Computed values

m-ZrO2, Si_Zr-Cl_O, charge 0, spin 1/2, on the O site with 3 Zr at a mean 2.09 Å, about C1 symmetry, nucleus: Zr with 7 O at 2.05 to 2.32 Å, 5.65 Å from the atom with the most spin by DD-PBE0 on HSE06 geometries (remark: hardly checked against measurements for such a metal; this charge is never the stable one; the orbital term is left out, and may be large; the isotropic part lacks core polarization) => ⁹¹Zr anisotropic hyperfine coupling constant b (A∥ = a + 2b) 0.43 MHz